Computed values

Crystal, Method, Pb-H distance (centre to ligand) [Å], Intrinsic atomic orbital charge on the central Pb [e], Bader charge on the central Pb [e]
gaseous PbH3, PBE0-D3(BJ), 1.774, 0.32, 0.76